Simulation summary

We ran RPBE//rev-vdW-DF2 on the surface reaction CH3CNCH3_ads → CH3NCCH2_ads + H_ads on NiAl(110), Al/Ni termination (remark: not checked against measurements) and found that its surface reaction energy ΔE, each adsorbate in its own cell is 0.38 eV.

When the reaction Hf(NMe2)4 → C8H23HfN4* + H* (by C-H scission; Hf(NMe2)4 = tetrakis(dimethylamido)hafnium) at a full inhibitor layer of 2,2,6,6-tetramethyl-3,5-heptanedione (enol) (bound by Hthd → C11H19O2* + ½ H2; 1.9 per nm²) on bare (0001) face of ruthenium (1.57 nm² periodic slab model) is calculated with rev-vdW-DF2//r2SCAN+rVV10 (remark: not checked against measurements; a product has no bond to the surface, and might desorb), the energy change of reaction from isolated reactants to adsorbed products is 0.59 eV.

We ran optB88-vdW//rev-vdW-DF2 on the surface reaction NbF5_ads + H_ads → NbF4_ads + HF_ads on Si-terminated NbSi2(10-12) (remark: this method puts whole depositions too far uphill) and found that its surface reaction energy ΔE, each adsorbate in its own cell is 0.82 eV.

We ran optB88-vdW//rev-vdW-DF2 on ring cleavage of surface-bound cyclo[C(CC)CCCHCHCH] to give the open-chain species CCHCHCHC(C)CC* on Mo(321) (remark: not checked against measurements) and found that its surface reaction energy ΔE, each adsorbate in its own cell is 0.21 eV.

We ran optB88-vdW//r2SCAN+rVV10 on the reaction MoOCl4 → MoCl2* + O* + Cl* + Cl* (in which further bonds part too) on bare (110) face of tungsten (1.13 nm² periodic slab model) (remark: not checked against measurements) and found that its reaction energy from the separated reactants to the adsorbed products, with the surface annealed is -7.69 eV.

We ran rev-vdW-DF2 on the reaction Ir(CH2CHCH2)* + O* → Ir(CH2CHCH)* + OH* on the Ir(211) surface (remark: this method puts whole depositions too far uphill) and found that its surface reaction energy ΔE, each adsorbate in its own cell is -0.04 eV.

When splitting of CHCHC* into CHC* and CH* on the (111) face of rhodium with preadsorbed iodine at 4.0 × 10¹⁴ cm⁻² (periodic surface cell of 1.01 square nanometres) is calculated with r2SCAN+rVV10//rev-vdW-DF2 (remark: not checked against measurements; the slab's lower magnetic state isn't used), the surface reaction energy ΔE, each adsorbate in its own cell is 0.28 eV.

We ran rev-vdW-DF2//r2SCAN+rVV10 on the etch step (*Si)SiF3 → *SiF + SiF2(g) (SiF2 leaving; once the site has reacted with 2 F2) on Si(110) surface with each topmost Si atom bonded to one F atom (lateral cell size: 1.25 nm²) (remark: r2SCAN+rVV10 missed its lab check on desorption; may include the relief of strain in an etched pit) and found that its reaction energy E_rxn with the separated products as the final state is 0.78 eV and its desorption energy of the gas-phase product is 0.13 eV.

When the reaction NH* → H* + N* on Si-terminated ZrSi2(021) (axes c < a < b) is calculated with optB88-vdW//rev-vdW-DF2 (remark: not checked against measurements), the surface reaction energy ΔE, each adsorbate in its own cell is 0.06 eV.

We ran optB88-vdW//rev-vdW-DF2 on the surface reaction CH3CNCH3* → CH3NCCH2* + H* on the Si-terminated MnP-type RhSi(011) surface (axes b < a < c) (remark: not checked against measurements) and found that its surface reaction energy ΔE, each adsorbate in its own cell is 0.41 eV.

We ran ωB97M-V//r2SCAN+rVV10 on the reaction Ru(tmm)(CO)3 → Ru(tmm)(CO)2* + CO (Ru(tmm)(CO)3 = tricarbonyl(trimethylenemethane)ruthenium) on amorphous SiO2 surface bearing 4.1 OH groups per nm² (1.45 nm² periodic slab model) (remark: not checked against measurements; one patch of a glass that a learned potential made; the slab has a lower form) and found that its energy change of reaction from isolated reactants to adsorbed products is 0.56 eV, its net reaction energy with reactants and products at infinite separation is 0.63 eV and its product desorption energy is 0.07 eV.

We ran ωB97M-V//r2SCAN+rVV10 on the etch step (*F)2(*O)2(*OH)Zn → the surface without it + ZnF2(g) (ZnF2 leaving; once the site has reacted with 2 HF) on bare a-InGaZnO4 slab (in-plane supercell area: 1.16 nm2) (remark: not checked against measurements; one patch of a glass that a learned potential made; other bonds change too) and found that its reaction energy with the separated products as the final state is 2.99 eV.

We ran r2SCAN+rVV10//rev-vdW-DF2 on the reaction MoH2* → MoH* + H* on Si-terminated hexagonal MoSi2(10-11) (remark: this method puts whole depositions too far uphill; the surface itself rearranges; an adsorbed atom has sunk below the surface) and found that its surface reaction energy ΔE, each adsorbate in its own cell is -0.01 eV.

When the reaction HfCl4 → HfCl3* + Cl* at a full inhibitor layer of butylphosphonic acid (bound by BuPO3H2 → PC4H10O3* + H*; 3.8 per nm²), less one molecule per cell, on bare C54-TiSi2(001) (1.57 nm² cell) is calculated with r2SCAN+rVV10 (remark: not checked against measurements; other bonds change too; the slab has a lower form), the energy change of reaction from isolated reactants to adsorbed products is -1.57 eV.

When the reaction Ru(dmpd)2 → Ru(dmpd)* + dmpd* (Ru(dmpd)2 = bis(2,4-dimethylpentadienyl)ruthenium) on amorphous HfO2 with 6.7 OH per nm² (1.19 nm² cell) is calculated with r2SCAN+rVV10 (remark: not checked against measurements; one patch of a glass that a learned potential made; other bonds change too), the energy change of reaction from isolated reactants to adsorbed products is 1.06 eV.

We ran optB88-vdW//r2SCAN+rVV10 on the reaction O-[C4H12NSi]* + HfCl4 → O-HfCl3* + [C4H12NSi]Cl at a full inhibitor layer of bis(dimethylamino)dimethylsilane (bound by SiMe2(NMe2)2 + H* → SiC4H12N* + C2H7N; 1.8 per nm²), less one molecule per cell, on amorphous Al2O3 surface bearing 7.2 OH groups per nm² (1.11 nm² periodic slab model) (remark: not checked against measurements; one patch of a glass that a learned potential made; the slab has a lower form) and found that its energy change of reaction from isolated reactants to adsorbed products is -1.06 eV and its net reaction energy with reactants and products at infinite separation is 0.22 eV.

We ran rev-vdW-DF2 on the reaction Ti(NH2)Cl3* → TiCl3* + NH2* on N/Ti-terminated TiN(100) (remark: this method puts whole depositions too far uphill) and found that its surface reaction energy ΔE, each adsorbate in its own cell is 1.68 eV.

We ran RPBE//rev-vdW-DF2 on the reaction H2O* + Cl* → HCl* + OH* on Si-terminated IrSi(011) (axes b < a < c) (remark: not checked against measurements) and found that its surface reaction energy ΔE, each adsorbate in its own cell is 0.45 eV.

We ran r2SCAN+rVV10//rev-vdW-DF2 on the reaction SiHCl2* → SiHCl* + Cl* on Si-terminated CoSi2(111) (remark: not checked against measurements) and found that its surface reaction energy ΔE, each adsorbate in its own cell is -0.20 eV.

We ran r2SCAN+rVV10 on the reaction Hf(OtBu)4 → Hf(OtBu)3* + OtBu* (Hf(OtBu)4 = tetrakis(tert-butoxo)hafnium) on bare (111) face of copper (1.48 nm² periodic slab model) (remark: not checked against measurements) and found that its reaction energy from the separated reactants to the adsorbed products, with the surface annealed is -1.97 eV.

We ran r2SCAN+rVV10 on the reaction Ru(tmm)(CO)3 → Ru(tmm)(CO)2* + CO (Ru(tmm)(CO)3 = tricarbonyl(trimethylenemethane)ruthenium) at a full inhibitor layer of HCOOH (bound by HCOOH + NH2* → CHO2* + NH3; 4.3 per nm²), less one molecule per cell, on amorphous Si3N4 surface with 4.3 NH2 nm⁻² and 4.3 NH nm⁻² (1.16 nm² periodic slab model) (remark: not checked against measurements; its edge-sharing tetrahedra may be unusually reactive; one patch of a glass that a learned potential made; the separated products may be too high; the slab has a lower form) and found that its net reaction energy with reactants and products at infinite separation is 0.87 eV.

We ran rev-vdW-DF2 on TaCl4* → TaCl3* + Cl* on the Al-terminated Al3Ta(110) surface (remark: this method puts whole depositions too far uphill; the program warned about an electronic state) and found that its surface reaction energy ΔE, each adsorbate in its own cell is 0.11 eV.

When the reaction C (second layer) + Ge (top layer) → C (top layer) + Ge (second layer) (direct exchange between the top two layers; the two bonded atoms swap places directly, with no adatom or vacancy to help) on clean Si(001)-2x1, Ge top layer (2.36 nm² simulation cell) is calculated with r2SCAN+rVV10 (remark: not checked against measurements), the reaction energy is 0.13 eV.

When the reaction Si-O + NH3 → Si-NH2 + H-O of one molecule with one Si-O bond in a-Si4O5N2 (a single typical 1.61 Å bond between the attacked Si (bound to 3 O, 1 N) and the leaving O (bound to 2 Si, bond angle 149°)) is calculated with r2SCAN on r2SCAN+rVV10 geometries (remark: the same calculation in r2SCAN+rVV10 missed its lab check on reaction energies; a learned potential made the glass; other bonds change too), the overall reaction energy from the free gas molecule and guest-free glass to the product (negative if downhill) is 1.89 eV.

We ran optB88-vdW//rev-vdW-DF2 on the conversion of cyclo[CH2CH2CH2CH2CH2]* to cyclo[CH2CH2CH2CH2CH]* + H* over PtSi(011) (Si-terminated, axes chosen so that b < a < c) (remark: not checked against measurements) and found that its surface reaction energy ΔE, each adsorbate in its own cell is -1.04 eV.

When the elementary step RhH(PF3)2* + H* → Rh(PF3)2* + H2* on Al/Rh-terminated RhAl(110) is calculated with optB88-vdW//rev-vdW-DF2 (remark: this method puts whole depositions too far uphill), the surface reaction energy ΔE, each adsorbate in its own cell is 0.21 eV.

When the reaction PH2* → PH* + H* (decomposition of an adsorbed fragment; the group's H moves to a surface Si atom that is two bonds from its site) at two neighbouring top atoms (Si-PH2 and bare Si) on 4H-SiC(0001) with all other sites capped by H (0.98 nm² simulation cell) is calculated with r2SCAN+rVV10 (remark: not checked against measurements), the reaction energy is -0.32 eV.

We ran RPBE//rev-vdW-DF2 on the reaction Ru(acac)* → Ru* + acac* on Ru/Si-terminated CsCl-type RuSi(110) (acac: acetylacetonate) (remark: this method puts whole depositions too far uphill) and found that its surface reaction energy ΔE, each adsorbate in its own cell is 1.42 eV.

We ran optB88-vdW//rev-vdW-DF2 on the reaction SiH2Cl2* → SiHCl2* + H* on Si-terminated tetragonal WSi2(112) (remark: not checked against measurements) and found that its surface reaction energy ΔE, each adsorbate in its own cell is -1.23 eV.

When the etch step *TiCl2 + HCl(g) → *TiCl2-Cl + H (on 1 O) (HCl splitting its H-Cl bond) on chlorinated rutile TiO2(110), with 2.6 terminal Cl and 2.6 bridging Cl per nm² (at a site where one Ti atom starts bonded to O at 1.83, O at 1.84, O at 1.96, O at 2.01, Cl at 2.47, Cl at 2.50 Å, 1.15 nm² cell) is calculated with rev-vdW-DF2//r2SCAN+rVV10 (remark: not checked against measurements; includes the strain of a crowded layer; other bonds change too; sensitive to the slab's thickness; the product isn't quite the equation's), the reaction energy referenced to the separated reactants is -0.11 eV.

When the reaction AlH(CH3)Cl* → AlH(CH3)* + Cl* on Al-terminated RuAl(100) is calculated with optB88-vdW//rev-vdW-DF2 (remark: this method puts whole depositions too far uphill), the surface reaction energy ΔE, each adsorbate in its own cell is 0.55 eV.

We ran HSE06-D3(BJ)//r2SCAN+rVV10 on the reaction O-H* + Mo(NMe2)4 → O-Mo(NMe2)3* + HNMe2 (with further changes of bonds; Mo(NMe2)4 = tetrakis(dimethylamido)molybdenum) on amorphous Ta2O5 surface bearing 4.7 OH groups per nm² (1.27 nm² periodic slab model) (remark: not checked against measurements; its electronic state is in doubt; one patch of a glass that a learned potential made; other bonds change too; the path was followed in a higher electronic state; the slab has a lower form) and found that its energy change of reaction from isolated reactants to adsorbed products is -3.44 eV and its product desorption energy is 0.72 eV.